First-principles data

Task: estimate the MGGAC result for Zn substituting for Al in AgAlO2 (Pna21) (1 in 8).
Answer: net spin moment of the cell 1.002 μB and largest spin moment on one atom 0.125 μB

Task: estimate the HLE17 result for La substituting for Ti in TiGaF5 (C2/c) (1 in 4).
Answer: net spin moment of the cell 1 μB and largest spin moment on one atom 0.542 μB